Calculated properties

GaAl3P3As (P3m1), (11-20) surface, 9.7 Å film by r2SCAN+D4 => conduction band minimum below the vacuum level 3.82 eV